Simulation summary

| Crystal | Space group | Case | Functional | Result | experiment |
|---|---|---|---|---|---|
| Ag3As11 | Cm | +1% biaxial strain in the (001) plane | r2SCAN meta-GGA | lowest optical phonon at the zone centre (negative if imaginary) 36.97 cm⁻¹ | - |
| lithium metatantalate | C2/m | - | DFT (PBEsol) | lowest optical phonon at the zone centre (negative if imaginary) -25.47 cm⁻¹; mean electronic relative permittivity 4.133; long-wavelength refractive index (mean over directions) 2.033 | LiTaO3 (R3c): electronic permittivity = 4.527 (single crystal, along c, 300 K, polarized infrared reflectivity), refractive index = 2.18 |
| TiTaGaC | P-3m1 | on the lattice of HfTaGaC | DFT (PBEsol) | lowest optical phonon at the zone centre (negative if imaginary) 67.01 cm⁻¹ | - |
| lanthanum copper oxytelluride | P4/nmm | - | SevenNet-0 (machine-learned potential) | lowest optical phonon at the zone centre (negative if imaginary) -47.93 cm⁻¹ | - |
| TaNbCo3Cu | R3m | +3% biaxial strain in the (0001) plane | HSE06 hybrid DFT | lowest optical phonon at the zone centre (negative if imaginary) -54.40 cm⁻¹ | - |
| B3As2Sb | Imm2 | - | r2SCAN meta-GGA | lowest optical phonon at the zone centre (negative if imaginary) 148.1 cm⁻¹; mean lattice thermal conductivity at 300 K 285.8 W/(m K); mean lattice thermal conductivity at 300 K with a single isotope of each element 358.5 W/(m K) | - |
| MoNbSiTi | P4mm | - | HSE06 hybrid DFT | lowest optical phonon at the zone centre (negative if imaginary) 163.9 cm⁻¹ | - |
| ordered Ta0.5Nb0.5P | Pmm2 | +0.75% biaxial strain in the (010) plane | DFT (PBEsol) | lowest optical phonon at the zone centre (negative if imaginary) 82.71 cm⁻¹ | - |